Calculations on Au incorporated on the Zn sublattice (AuZn) in orthorhombic ZnPd6Cr (space group Pmmm) (1 in 4) with r²SCAN yield a substitution energy of 1.03 eV.
Calculations on a (110) slab of tetragonal ordered Sr0.8Ca0.2Te (space group I4/mmm) (13.1 Å film) with DFT-LDA (remark: doubtful: it includes the strain energy of another functional's geometry) yield a surface energy of 0.43 J/m².